Within r2SCAN, NiCd3 (space group P42/mnm) is found to have a magnetization M of 0.00 μB per atom.

HfSe (space group P6̄m2) was studied in r2SCAN, where its magnetization M equals 0.00 μB per atom.

BaMg₃TiN₄ (space group P1̄) was studied in r2SCAN, where its magnetization M equals 0.00 μB per atom.

TiAuAl (space group P6₃/mmc) was studied in r2SCAN, where its magnetization M equals 0.00 μB per atom.

RbIn₅S₈ (space group C2/m) was studied in HSE06, where its magnetization M equals 0.00 μB per atom.

Within r2SCANh, monoclinic indium germanate is found to have a magnetization M of 0.00 μB per atom.

Cs₂LiVO₄ (space group Cmc2₁) was studied in r2SCAN+rVV10, where its magnetization M equals 0.00 μB per atom.

Within HSE06, LaCd₃(CN₂)₂F₅ (space group Cm) is found to have a magnetization M of 0.00 μB per atom.

Within r2SCAN, Sr₆Y₂Al₄O₁₅ (space group P2/c) is found to have a magnetization M of 0.00 μB per atom.

Within r2SCAN, zinc tantalate (space group Imm2) is found to have a magnetization M of 0.00 μB per atom.

Ti₂Be₃Ga (space group R3̄m) was studied in r2SCAN, where its magnetization M equals 0.00 μB per atom.

Within r2SCAN, orthorhombic ZnSiN2 (space group Pna21) is found to have a magnetization M of 0.00 μB per atom.

Ir₄Si₅ (space group P2₁/m) was studied in r2SCAN, where its magnetization M equals 0.00 μB per atom.

SrCu₃Mn₄O₁₂ (space group Im3̄) was studied in HSE06 (remark: the magnetic order is undecided), where its magnetization M equals 0.45 μB per atom.

Within r2SCAN+U, serrabrancaite (MnPO₄·H₂O) is found to have a magnetization M of 0.00 μB per atom.

Within r2SCAN, Fe₄GaAl₃ (space group Pmmm) is found to have a magnetization M of 0.00 μB per atom.

Within r2SCAN, Ti3GaC (space group Pm-3m) is found to have a magnetization M of 0.00 μB per atom.

Cr₃Pt (space group Pm3̄n) was studied in r2SCAN, where its magnetization M equals 0.00 μB per atom.

Ba₂V₃O₉ (space group P2₁) was studied in r2SCAN+U, where its magnetization M equals 0.00 μB per atom.

MgCdSi₂P₄ (space group I4̄) was studied in r2SCAN, where its magnetization M equals 0.00 μB per atom.

Na₂Sn(BO₃)₂ (space group R3̄) was studied in r2SCAN, where its magnetization M equals 0.00 μB per atom.

Y₄CoSn₈ (space group Pmm2) was studied in r2SCAN, where its magnetization M equals 0.00 μB per atom.

Pd2V8O15 (space group C2/c) was studied in r2SCAN, where its magnetization M equals 0.40 μB per atom.

Within r2SCAN, FeNi₇ (space group P4/mmm) is found to have a magnetization M of 0.99 μB per atom.

Within r2SCAN+rVV10, TlSeS (space group C2/c) is found to have a magnetization M of 0.00 μB per atom.

PdCdSb (space group F4̄3m) was studied in r2SCAN, where its magnetization M equals 0.00 μB per atom.

Within r2SCAN, Ni₇Pd (space group Fm3̄m) is found to have a magnetization M of 0.70 μB per atom.

Within r2SCAN, wurtzite gallium(III) nitride is found to have a magnetization M of 0.00 μB per atom.

Ba3P2S8 (space group P-3m1) was studied in r2SCAN, where its magnetization M equals 0.00 μB per atom.

Within r2SCAN+rVV10, Ga2SnSiS6 (space group Fdd2) is found to have a magnetization M of 0.00 μB per atom.

Co₁₀RuB₃ (space group Fm3̄m) was studied in r2SCAN, where its magnetization M equals 1.02 μB per atom.

GaOF (space group Pnma) was studied in optB86b-vdW, where its magnetization M equals 0.00 μB per atom.